## Si2N2O (disilicon dinitride oxide) (space group Cmc21, orthorhombic), defect pair of antisite N on the O sublattice and antisite O on the N sublattice, charge +1, spin 1/2, about C1 symmetry, nucleus: Si with 3 N at 1.66 to 1.70 Å and 1 O at 1.78 Å, 1.66 Å from the atom with the most spin
PBEsol on HSE06 geometries results
∫(ρ↑ − ρ↓) dV over the atom's Voronoi cell: 0.002 electrons

## ordered Hf0.5Zr0.5O2 (space group Pc, monoclinic), defect pair of Al substituting for Zr and Si substituting for Hf, polar orthorhombic phase, Hf and Zr in alternate (001) planes, charge 0, spin 1/2, about C1 symmetry, nucleus: Hf with 7 O at 2.09 to 2.25 Å, 3.66 Å from the atom with the most spin
HSE results
remark: a lower, rearranged state exists
∫(ρ↑ − ρ↓) dV over the atom's Voronoi cell: -0.001 electrons
d-projected spin magnetization within the atom's PAW sphere: -0.001 electrons

## diamond cubic silicon (space group Fd-3m, cubic), defect pair of substitutional Au and substitutional Sn, charge 0, spin 1/2, about Cs symmetry, nucleus: Si with 4 Si at 2.36 Å, 3.82 Å from the atom with the most spin, mean of 2 alike
r2SCAN on HSE06 geometries results
∫(ρ↑ − ρ↓) dV over the atom's Voronoi cell: 0.032 electrons

## 4H-SiC (space group P63mc), O on C's site next to Ti on Si's site, 4H polytype, charge -1, spin 1/2, on the hexagonal site of C and the quasi-cubic site of Si, about Cs symmetry, nucleus: Si with 4 C at 1.85 to 1.89 Å, 2.93 Å from the atom with the most spin, mean of 2 alike
HSE results
∫(ρ↑ − ρ↓) dV over the atom's Voronoi cell: 0.013 electrons
s-orbital spin population in the atom's PAW sphere: 0.002 electrons
d-projected spin magnetization within the atom's PAW sphere: 0.004 electrons

## rutile titania, Tc substituting for Ti, charge +2, spin 1/2, about C2 symmetry, nucleus: Ti with 6 O at 1.87 to 2.04 Å, 3.04 Å from the atom with the most spin, mean of 2 alike
PBEsol on HSE06 geometries results
∫(ρ↑ − ρ↓) dV over the atom's Voronoi cell: 0.013 electrons

## 3C-gallium(III) phosphide, defect pair of O substituting for P and the H interstitial, charge +1, spin 1/2, about Cs symmetry, nucleus: Ga with 1 H at 2.19 Å and 3 P at 2.33 to 2.34 Å, with the most spin
HSE results
remark: this charge is never the stable one
∫(ρ↑ − ρ↓) dV over the atom's Voronoi cell: 0.286 electrons
s-orbital spin population in the atom's PAW sphere: 0.054 electrons
p-orbital spin population in the atom's PAW sphere: 0.247 electrons
d-projected spin magnetization within the atom's PAW sphere: 0.006 electrons

## A-type lanthanum(III) oxide, defect pair of Al substituting for La and an O vacancy, charge +1, spin 1/2, on the O site with 6 La at a mean 2.73 Å, about Cs symmetry, nucleus: La with 6 O at 2.34 to 2.77 Å, 3.89 Å from the atom with the most spin, mean of 2 alike
PBEsol on HSE06 geometries results
∫(ρ↑ − ρ↓) dV over the atom's Voronoi cell: 0.148 electrons

## diamond-cubic germanium (space group Fd-3m, cubic), defect pair of substitutional S and the O interstitial, at the measured lattice, charge +1, spin 1/2, about C1 symmetry, nucleus: Ge with 3 Ge at 2.43 to 2.45 Å, with the most spin
PBEsol on HSE06 geometries results
∫(ρ↑ − ρ↓) dV over the atom's Voronoi cell: 0.258 electrons

## quartz (silicon dioxide) (space group P3221, trigonal), defect pair of Hf substituting for Si and S substituting for O, charge -1, spin 1/2, about C1 symmetry, nucleus: Hf with 3 O at 1.94 to 1.97 Å and 1 S at 2.42 Å, part of the defect and with the most spin
PBEsol on HSE06 geometries results
remark: this charge is never the stable one
∫(ρ↑ − ρ↓) dV over the atom's Voronoi cell: 0.373 electrons

## polar orthorhombic hafnium dioxide (space group Pca21, orthorhombic), defect pair of F substituting for O and Sc substituting for Hf, charge +1, spin 1/2, on the O site with 3 Hf at a mean 2.10 Å, about C1 symmetry, nucleus: Hf with 7 O at 2.03 to 2.24 Å, 2.24 Å from the atom with the most spin
PBEsol on HSE06 geometries results
remark: a lower, rearranged state exists; the electron may be partly the host's own
∫(ρ↑ − ρ↓) dV over the atom's Voronoi cell: -0.009 electrons

## ZB gallium(III) arsenide, defect pair of Zn substituting for Ga and an As vacancy, charge -1, spin 1/2, about Cs symmetry, nucleus: Ga with 3 As at 2.49 Å, with the most spin
PBEsol on HSE06 geometries results
remark: this charge is never the stable one
∫(ρ↑ − ρ↓) dV over the atom's Voronoi cell: 0.330 electrons

## cassiterite (stannic oxide), Ru substituting for Sn, charge 0, spin 1, about D2h symmetry, nucleus: Sn with 6 O at 2.05 to 2.10 Å, 3.7 Å from the atom with the most spin, mean of 4 alike
PBEsol on HSE06 geometries results
∫(ρ↑ − ρ↓) dV over the atom's Voronoi cell: 0.003 electrons

## HfSiO4 (space group I41/amd), F on O's site next to interstitial H, charge +1, spin 1/2, about C1 symmetry, nucleus: O with 1 Si at 1.64 Å and 2 Hf at 2.14 to 2.27 Å, 2.19 Å from the atom with the most spin
r2SCAN on HSE06 geometries results
remark: this charge is never the stable one
∫(ρ↑ − ρ↓) dV over the atom's Voronoi cell: 0.043 electrons

## β-Ga2O3 (space group C2/m), Fe on Ga's site, charge -1, spin 2, on the Ga site with 6 O at a mean 2.00 Å, about Cs symmetry, nucleus: Fe with 6 O at 2.01 to 2.22 Å, part of the defect and with the most spin
HSE results
∫(ρ↑ − ρ↓) dV over the atom's Voronoi cell: 3.701 electrons
s-orbital spin population in the atom's PAW sphere: 0.015 electrons
p-orbital spin population in the atom's PAW sphere: 0.017 electrons
d-projected spin magnetization within the atom's PAW sphere: 3.639 electrons

## bixbyite yttrium(III) oxide, defect pair of Al substituting for Y and N substituting for O, charge +2, spin 1/2, on the Y site with 6 O at a mean 2.28 Å, about C1 symmetry, nucleus: Y with 6 O at 2.19 to 2.44 Å, 3.35 Å from the atom with the most spin
r2SCAN on HSE06 geometries results
∫(ρ↑ − ρ↓) dV over the atom's Voronoi cell: 0.007 electrons

## zincblende Si0.5Ge0.5 (space group F-43m, cubic), Nb substituting for Si, an ordered alloy, charge 0, spin 1/2, about D2d symmetry, nucleus: Nb with 4 Ge at 2.54 Å, part of the defect and with the most spin
PBEsol on HSE06 geometries results
∫(ρ↑ − ρ↓) dV over the atom's Voronoi cell: 0.775 electrons

## alpha-aluminium oxide (space group R-3c, rhombohedral), defect pair of Ga substituting for Al and the Cu interstitial, charge +3, spin 1, about C1 symmetry, nucleus: Cu with 6 O at 1.90 to 1.92 Å and 1 Al at 2.28 Å, part of the defect and with the most spin
HSE results
∫(ρ↑ − ρ↓) dV over the atom's Voronoi cell: 1.001 electrons
s-orbital spin population in the atom's PAW sphere: -0.011 electrons
p-orbital spin population in the atom's PAW sphere: -0.018 electrons
d-projected spin magnetization within the atom's PAW sphere: 1.029 electrons

## wurtzite aluminum nitride (space group P63mc, hexagonal), defect pair of Ga substituting for Al and Ti substituting for Al, charge 0, spin 1/2, about C1 symmetry, nucleus: Ga with 4 N at 1.93 to 1.96 Å, part of the defect, 3.19 Å from the atom with the most spin
HSE results
∫(ρ↑ − ρ↓) dV over the atom's Voronoi cell: 0.008 electrons
s-orbital spin population in the atom's PAW sphere: 0.003 electrons
p-orbital spin population in the atom's PAW sphere: 0.004 electrons
d-projected spin magnetization within the atom's PAW sphere: 0.001 electrons

## zincblende indium(III) phosphide, defect pair of O substituting for P and the H interstitial, charge +1, spin 1/2, about C3v symmetry, nucleus: P with 4 In at 2.54 to 2.56 Å, 3.98 Å from the atom with the most spin, mean of 3 alike
PBEsol on HSE06 geometries results
remark: this charge is never the stable one
∫(ρ↑ − ρ↓) dV over the atom's Voronoi cell: 0.053 electrons

## wurtzite gallium(III) nitride, defect pair of Be substituting for Ga and Mn substituting for Ga, charge +1, spin 1, about Cs symmetry, nucleus: Mn with 4 N at 1.72 to 1.84 Å, part of the defect and with the most spin
DD-PBE0 on HSE06 geometries results
∫(ρ↑ − ρ↓) dV over the atom's Voronoi cell: 2.060 electrons

## baddeleyite (zirconium oxide), defect pair of C substituting for O and Ti substituting for Zr, charge -1, spin 1/2, on the O site with 4 Zr at a mean 2.21 Å, about C1 symmetry, nucleus: Ti with 6 O at 1.91 to 2.42 Å and 1 C at 1.99 Å, part of the defect, 1.99 Å from the atom with the most spin
r2SCAN on HSE06 geometries results
remark: this charge is never the stable one
∫(ρ↑ − ρ↓) dV over the atom's Voronoi cell: -0.023 electrons

## bixbyite indium sesquioxide, defect pair of Mg substituting for In and Mo substituting for In, charge +1, spin 1/2, on the In site with 6 O at a mean 2.18 Å and the In site with 6 O at a mean 2.19 Å, about C1 symmetry, nucleus: Mo with 6 O at 1.81 to 2.20 Å, part of the defect and with the most spin
DD-PBE0 on HSE06 geometries results
∫(ρ↑ − ρ↓) dV over the atom's Voronoi cell: 0.815 electrons